Calculated properties

With HSE, we obtain for V_La in hexagonal lanthanum oxide (space group P-3m1) (charge 0, spin 1/2, about C1 symmetry, nucleus: O with 1 O at 1.33 Å and 2 La at 2.63 to 2.84 Å, part of the defect and with the most spin) (remark: a lower, rearranged state exists; the state is in doubt) a principal component of A(¹⁷O) with the smallest absolute value of 53.4 MHz, an intermediate-magnitude principal value of the ¹⁷O hyperfine tensor of 56.6 MHz, a ¹⁷O A-tensor eigenvalue of largest magnitude of -238 MHz and a core spin-polarisation contribution to A_iso(¹⁷O) of 81.3 MHz. With LDA on r2SCAN+rVV10 geometries, we obtain for an isolated slab with 6 metal-atom layers built from bulk P21/c Hf0.5Zr0.5O2 in the (001) orientation (Hf and Zr in alternate planes, with 1 × (O added as a peroxide) on each face per 27 Å² cell) (remark: not checked against measurements) a surface energy σ (mean of both faces, relative to the crystal and free O2 at 0 K) of 1.7 J/m^2, an energy with respect to the bulk monoclinic (P21/c) phase and isolated O2 at 0 K of 463.6 meV per cation, a parent-crystal ΔE vs. bulk monoclinic (P21/c) of 0.3 meV per cation, an adsorption energy per O atom as peroxide, relative to the bare film and O2 (negative if favorable) of -0.385 eV and an absolute difference in E_vac between the top and bottom surfaces of 0.31 eV.